Within rev-vdW-DF2, loss of one Cl atom from adsorbed SiCl2I2 to the surface, forming SiClI2* and Cl*, on Si-terminated MoSi2(112) in the tetragonal phase (remark: this method missed its lab check; the path may rise further; the barrier may be far too high, as the path may not begin at the reactant's lowest pose; only an estimate, as no saddle converged) is found to have a transition-state energy referenced to the vapour-phase reactant of -0.50 eV. Ag1 Bi6 S9 in C2/m, monoclinic (r2SCAN-optimized geometry with lattice parameters b < a < c) was studied in LAK + Boltzmann transport with a constant mean free path (remark: the same calculation in r2SCAN missed its lab check; without dispersion, so weakly bound layers or chains may lie too far apart; so anisotropic that a polycrystal's value can lie far from the mean; numerically unsure, as it hardly conducts in one direction), where its 295 K Hall concentration (unsigned, from the mean Hall coefficient) equals 0.117 ×10²² cm⁻³. the gas-phase reaction AlH(CH3)2 → Al(CH3)2 + H was studied in a collision-limit estimate on ωB97M(2)//PBE0-D3(BJ) with Lindemann falloff (remark: not checked against measurements), where its upper bound on the rate constant as log10(k/s⁻¹), 300 °C, 100 Pa N2 equals -16.4. the transition state in the aqueous cleavage of the Si-Si bond of SiH(SiH3)2-SiH3 (a cluster model of silicon) by H3PO4 (3 further explicit waters, etchant at 1 mol/L, direct path with no adduct; at this point: Si-O forms, Si-Si breaks and 2 H transfers) was studied in ωB97M-V/SMD//B3LYP-D4, where its Wiberg bond index (WBI) for the Si-Si bond to the departing group equals 0.12, its intrinsic atomic orbital partial charge on the central silicon atom equals 0.57 e, its q_IAO(leaving Si) equals -0.16 e and its Wiberg bond order of the Si–O bond being formed equals 0.59. the reaction cyclo[CH(SiH2)CHCHCHCH]* → cyclo[CH(SiH)CHCHCHCH]* + H* on Si-terminated Mo3Si(110) was studied in optB88-vdW//rev-vdW-DF2 (remark: not checked against measurements), where its surface reaction energy ΔE, each adsorbate in its own cell equals 0.43 eV. Within ωB97M-V//ωB97X-D3(BJ), the reaction BH(NH3)(g) + e⁻ → B(NH3)⁺(g) + H(g) + 2e⁻ (remark: not checked against measurements; a ground state's spin is unsure) is found to have a thermochemical reaction threshold ΔE(0 K) of 9.44 eV. An unsupported Ø 0.75 nm nanowire with [100] axial orientation, made of Cu in Fm-3m, cubic (14 atoms/cell) was studied in RPBE on rescaled r²SCAN geometries (remark: not checked against measurements), where its energy per atom relative to the bulk crystal at 0 K equals 0.562 eV atom⁻¹ and its surface excess energy based on nominal area at 0 K equals 1.41 J m-2. Copper on the titanium site in anatase TiO2 in I41/amd, tetragonal (charge -1, spin 1, about D2d symmetry, nucleus: Ti with 6 O at 1.87 to 1.98 Å, 3.74 Å from the atom with the most spin, mean of 4 alike) was studied in DD-PBE0 on HSE06 geometries (remark: hardly checked against measurements for such a metal), where its A_iso(⁴⁷Ti) equals -1.83 MHz and its ⁴⁷Ti anisotropic hyperfine coupling b (A∥ = a + 2b) equals -0.49 MHz. The reaction O-H* + HfCp(OMe)3 → O-Hf(C5H5)(OMe)2* + MeOH (HfCp(OMe)3 = (cyclopentadienyl)trimethoxohafnium) on methylated amorphous SiO2 (a model of SiOCH), with 2.8 Si-CH3 and 1.4 OH per nm² (1.45 nm² cell, gas at 10 Pa) was studied in transition-state theory on r²SCAN+rVV10 (remark: this method missed its lab check on sticking probabilities; one patch of a glass that a learned potential made; the slab may have a lower form), where its log10 of the net rate per site in s⁻¹ at 150 °C, ignoring competing reactions equals 4.1, its log10 of the net rate per site in s⁻¹ at 250 °C, ignoring competing reactions equals 3.4, its log10 of the net rate per site in s⁻¹ at 350 °C, ignoring competing reactions equals 2.2 and its log10 of the net rate per site in s⁻¹ at 450 °C, ignoring competing reactions equals 1.3. N_O with added H near the a-HfO2/a-InGaZn4O7 interface (depth in a-InGaZn4O7 = 6.7 Å, relative to interface 1) was studied in HSE06 hybrid DFT (remark: one site in one model; a metastable level; the glass itself may hold the carrier; the passivant doesn't stay bonded at the defect; includes a wider rearrangement of the stack; its depth differs with its charge; this method missed its lab check), where its trap energy E_T − E_V for the +3/+2 transition, with respect to the a-InGaZn4O7 valence band equals 1.50 eV and its trap energy E_T − E_V for the +2/+1 transition, with respect to the a-InGaZn4O7 valence band equals 2.07 eV. Within PBEsol on HSE06 geometries, Fe on Si's site in diamond cubic Si in Fd-3m (charge +1, spin 3/2, about Cs symmetry, nucleus: Si with 4 Si at 2.32 to 2.36 Å, 3.95 Å from the atom with the most spin, mean of 2 alike) (remark: not fully relaxed; another electronic state than HSE06's; may be spin-contaminated; not a gapped ground state in this method; sensitive to the k-mesh) is found to have a net unpaired spin inside the atomic Voronoi polyhedron of 0.028 electrons. Within r2SCAN meta-GGA, Ru vacancy (V_Ru) in amorphous Ru50Ta50 (sample mean, one value per site) (remark: not checked against measurements; a learned potential made the glass; only 2 sites gave a value; sites were chosen for an easy hop of the host's atom) is found to have a vacancy formation energy relative to bulk Ru of 2.22 eV.